compound; symmetry; case; method; result
CaMnCr4Se8; F-43m; +1% uniaxial strain along [111]; HISS; "maximum local spin moment 4.613 μB; strain energy 0.556 meV/atom; σ (uniaxial, tension positive) 0.782 GPa"
BaIrAsO6; P312; -; PBEsol+SOC; maximum local spin moment 0.008 μB